Fe2P-type Pd2Si, point defect Mn_Si (site 1 of 2), with 16.7% manganese / TPSS / density of states within about 0.4 eV of the Fermi energy: 0.340 states/eV per atom / spin polarization near the Fermi level: 7.32 % / total spin moment per cell: 4.679 Bohr magnetons / maximum site-projected spin moment: 4.004 Bohr magnetons
Cu5IrZr6(010) surface (space group Cmmm), 6.8 Å thin film / HSE / density of states within about 0.2 eV of the Fermi energy: 0.982 states/eV per atom
BaNiO2 (space group Cmcm), Si substituting for Ni, 1 in 8 / WC / total spin moment per cell: 2 Bohr magnetons / maximum site-projected spin moment: 0.788 Bohr magnetons
Ca2Hf3O8 (space group C2/m) / HSE / calculated band gap: 5.87 eV
Pb3SSe4Sn2 (space group I4/mmm) / MACE-MPA-0 (machine-learned potential) / formation energy per atom: -0.51 eV per atom
FeCo7 (space group P-6m2) / GGA-PBEsol (remark: doubtful: the cell isn't fully relaxed) / density of states within about 0.4 eV of the Fermi energy: 1.161 states/eV per atom / spin polarization near the Fermi level: -28.76 % / maximum site-projected spin moment: 2.138 Bohr magnetons
AgTiZr, (101)-oriented slab, approx. thickness 10 Å, Zn instead of the outermost Ag / HSE (remark: doubtful) / work function φ: 3.77 eV
Cr4ScTa (space group F-43m), point defect Hf_Sc, 1/4 substitution / HSE / density of states within about 0.4 eV of the Fermi energy: 0.382 states/eV per atom
AlGa2Ni (space group Cmcm) / GGA-PBEsol (remark: without LO-TO splitting) / highest-frequency Γ mode without LO–TO splitting: 291 cm-1
GaMgPd(10-10) surface (space group P-62m), 14.9 Å thin film / GGA-PBEsol / work function φ: 4.29 eV
Nb2VO6 (space group P42/mnm) / HSE03 (remark: not the ground state) / maximum site-projected spin moment: 2.154 Bohr magnetons
C3La2MoW(010) surface (space group Cm), 5.1 Å thin film / HISS / calculated band gap: 0.00 eV
As2HfMnO8 (space group I-4m2), point defect S_O (2-fold site), 1/24 substitution / HSE (remark: not the ground state) / calculated max. energy gap near E_F: 3.677 eV / calculated HOMO-LUMO gap: 3.677 eV / total spin moment per cell: 15 Bohr magnetons / maximum site-projected spin moment: 4.510 Bohr magnetons
SrCu3Ge2 (space group C2/m) / PET-OMAD-S (machine-learned potential) / V/N: 17.2 Å3/atom
Nb3Ti7, (100)-oriented slab, thickness: approx. 13 Å, indexing: ordered cell / HISS / work function φ: 3.76 eV
CoFe4NiPt2(110) surface (space group P4mm), 9.4 Å thin film / r²SCAN / γ_surf: 2.29 J/m²
Ca5O6Sr (space group C2/m) / MACE-MPA-0 (machine-learned potential) / V/N: 14.7 Å3/atom
GdNbO4 (space group C2/c), Br substituting for O (3-fold site), 1 in 16 / r²SCAN / total spin moment per cell: 29 Bohr magnetons / maximum site-projected spin moment: 6.765 Bohr magnetons
B2 RuSi / r²SCAN / lattice parameter a: 2.913 Å; vs experimental value: a = 2.9 Å (α, CsCl type)
Cd2HgSe6Zn3 (space group P3m1), point defect Zn_i⁰, 36-atom supercell, referenced to the pure elements / r2SCAN+rVV10 (remark: doubtful: it includes the strain energy of another functional's geometry) / formation enthalpy: 2.05 eV
TaGeTe4 (space group Cmc21) / rVV10 / formation energy per atom: -0.12 eV per atom
AlCoTa4 (space group P4/mcc), point defect V_Ta⁰, 24-atom supercell, referenced to the pure elements / HSE (remark: doubtful: it includes the strain energy of another functional's geometry) / formation enthalpy: 3.90 eV
AlB2Rh5Sc2 (space group P4/mbm), point defect V_Rh⁰ (4-fold site), simulation box of 40 atoms / LAK / calculated HOMO-LUMO gap: 0.000 eV
Au4CuInSn6 (space group P1), neutral Sn vacancy (next to 3 Au and 1 Cu), 24-atom cell, from the pure elements / r2SCAN+SOC (remark: doubtful: it includes the strain energy of another functional's geometry) / formation enthalpy: 0.32 eV